Computed values

CoNi3 in Pmmn by DFT-r2SCAN => elastic constant C44 74.3 GPa, elastic constant C55 74.8 GPa, elastic constant C66 63.0 GPa
Zr2S in Pnnm by DFT-r2SCAN => elastic constant C11 237 GPa, elastic constant C12 64.3 GPa, elastic constant C13 99.1 GPa, elastic constant C22 220 GPa, elastic constant C23 112 GPa, elastic constant C33 220 GPa
triclinic Ag5Au3S4 in P1 by DFT-r2SCAN => elastic constant C11 72.4 GPa, elastic constant C12 46.8 GPa, elastic constant C13 54.9 GPa, elastic constant C22 50.8 GPa, elastic constant C23 52.5 GPa, elastic constant C33 71.1 GPa
rhombohedral Pd3Te2Se6 in R-3 by DFT-r2SCAN => elastic constant C15 -0.8 GPa
layered perovskite Ca2Nb2O7 in P21 by DFT-r2SCAN => elastic constant C11 299 GPa, elastic constant C12 86.1 GPa, elastic constant C13 66.3 GPa, elastic constant C22 219 GPa, elastic constant C23 72.0 GPa, elastic constant C33 178 GPa
Eu4OBr6 in P63mc by r²SCAN+rVV10 => elastic constant C11 62.7 GPa, elastic constant C12 29.5 GPa, elastic constant C13 25.4 GPa, elastic constant C33 56.5 GPa, elastic constant C44 14.0 GPa
BaSrRuO4 in I4mm by DFT-r2SCAN => elastic constant C11 270 GPa, elastic constant C12 67.9 GPa, elastic constant C13 76.1 GPa, elastic constant C33 211 GPa, elastic constant C44 52.8 GPa, elastic constant C66 64.4 GPa
Na2US3 in C2/m by DFT-r2SCAN => elastic constant C46 3.7 GPa
triclinic AlPSe2S2 in P1 by r²SCAN+rVV10 => elastic constant C24 -4.4 GPa, elastic constant C25 -0.9 GPa, elastic constant C26 1.9 GPa, elastic constant C34 -0.4 GPa, elastic constant C35 -4.1 GPa, elastic constant C36 -0.2 GPa
triclinic WMo in P-1 by DFT-r2SCAN => elastic constant C44 163 GPa, elastic constant C55 135 GPa, elastic constant C66 146 GPa, elastic constant C14 1.0 GPa, elastic constant C15 0.0 GPa, elastic constant C16 26.5 GPa
rhombohedral Ta2Mo2O11 in R-3m by r²SCAN+rVV10 => elastic constant C11 164 GPa, elastic constant C12 79.3 GPa, elastic constant C13 31.1 GPa, elastic constant C33 37.7 GPa, elastic constant C44 22.1 GPa, elastic constant C14 -3.5 GPa
C16H14CoN4O2S2 in P-1 by r²SCAN+rVV10 => elastic constant C11 42.5 GPa, elastic constant C12 13.8 GPa, elastic constant C13 10.3 GPa, elastic constant C22 22.9 GPa, elastic constant C23 11.1 GPa, elastic constant C33 13.7 GPa
LaY5In6 in Immm by DFT-r2SCAN => elastic constant C44 46.6 GPa, elastic constant C55 4.8 GPa, elastic constant C66 46.8 GPa
triclinic C13H8BrClFNO in P-1 by r²SCAN+rVV10 => elastic constant C11 17.9 GPa, elastic constant C12 5.7 GPa, elastic constant C13 13.1 GPa, elastic constant C22 26.6 GPa, elastic constant C23 6.0 GPa, elastic constant C33 17.7 GPa
monoclinic SnF3 in C2/c by DFT-r2SCAN => elastic constant C11 42.5 GPa, elastic constant C12 1.8 GPa, elastic constant C13 4.3 GPa, elastic constant C22 32.8 GPa, elastic constant C23 12.0 GPa, elastic constant C33 24.8 GPa
tetragonal Mo3B2 in P4/mbm by DFT-r2SCAN => elastic constant C11 574 GPa, elastic constant C12 177 GPa, elastic constant C13 201 GPa, elastic constant C33 532 GPa, elastic constant C44 198 GPa, elastic constant C66 158 GPa
Ti2Ni2Zn in P4/mbm by DFT-r2SCAN => elastic constant C11 227 GPa, elastic constant C12 131 GPa, elastic constant C13 118 GPa, elastic constant C33 219 GPa, elastic constant C44 61.9 GPa, elastic constant C66 84.7 GPa
orthorhombic CoRuP in Pnma by DFT-r2SCAN => elastic constant C44 116 GPa, elastic constant C55 92.2 GPa, elastic constant C66 135 GPa
tetragonal LaPtAgSn2 in P4/nmm by DFT-r2SCAN => elastic constant C11 146 GPa, elastic constant C12 51.5 GPa, elastic constant C13 83.0 GPa, elastic constant C33 131 GPa, elastic constant C44 34.4 GPa, elastic constant C66 31.5 GPa
monoclinic Sr2MnN2 in C2/m by DFT-r2SCAN => elastic constant C11 124 GPa, elastic constant C12 39.1 GPa, elastic constant C13 35.4 GPa, elastic constant C22 153 GPa, elastic constant C23 36.9 GPa, elastic constant C33 108 GPa
orthorhombic YAuZn3 in Cmcm by DFT-r2SCAN => elastic constant C11 134 GPa, elastic constant C12 88.8 GPa, elastic constant C13 56.2 GPa, elastic constant C22 123 GPa, elastic constant C23 86.8 GPa, elastic constant C33 132 GPa
monoclinic AuSnAs in C2 by r²SCAN+rVV10 => elastic constant C11 57.2 GPa, elastic constant C12 49.4 GPa, elastic constant C13 57.7 GPa, elastic constant C22 181 GPa, elastic constant C23 67.6 GPa, elastic constant C33 135 GPa
ZnCoO3 in P-1 by r²SCAN+U => elastic constant C44 44.5 GPa, elastic constant C55 35.2 GPa, elastic constant C66 104 GPa, elastic constant C14 -25.6 GPa, elastic constant C15 -3.7 GPa, elastic constant C16 -8.2 GPa
monoclinic Ca5Rh2Zn5 in C2/m by DFT-r2SCAN => elastic constant C11 64.7 GPa, elastic constant C12 33.9 GPa, elastic constant C13 28.7 GPa, elastic constant C22 67.1 GPa, elastic constant C23 33.0 GPa, elastic constant C33 62.3 GPa
orthorhombic Y3RuO7 in C2221 by DFT-r2SCAN => elastic constant C11 169 GPa, elastic constant C12 78.9 GPa, elastic constant C13 113 GPa, elastic constant C22 287 GPa, elastic constant C23 120 GPa, elastic constant C33 319 GPa
rhombohedral Ti2ZnC in R-3m by DFT-r2SCAN => elastic constant C11 293 GPa, elastic constant C12 83.6 GPa, elastic constant C13 59.3 GPa, elastic constant C33 216 GPa, elastic constant C44 39.2 GPa, elastic constant C14 56.1 GPa
triclinic CuZnP2O7 in P-1 by DFT-r2SCAN => elastic constant C24 17.4 GPa, elastic constant C25 30.3 GPa, elastic constant C26 -2.3 GPa, elastic constant C34 10.7 GPa, elastic constant C35 26.6 GPa, elastic constant C36 5.8 GPa
orthorhombic La2Pd2Pt in Immm by DFT-r2SCAN => elastic constant C44 9.9 GPa, elastic constant C55 27.5 GPa, elastic constant C66 35.4 GPa
tetragonal Sc2RhIn8 in P4/mmm by DFT-r2SCAN => elastic constant C11 126 GPa, elastic constant C12 44.3 GPa, elastic constant C13 52.4 GPa, elastic constant C33 123 GPa, elastic constant C44 27.8 GPa, elastic constant C66 27.2 GPa
monoclinic Ag3SbSe2S2 in C2 by r²SCAN+rVV10 => elastic constant C46 -0.4 GPa
orthorhombic ScZrIr2Ga4 in Amm2 by DFT-r2SCAN => elastic constant C44 30.0 GPa, elastic constant C55 67.8 GPa, elastic constant C66 90.9 GPa
monoclinic Ca3La2Pt2 in C2/m by DFT-r2SCAN => elastic constant C46 -3.5 GPa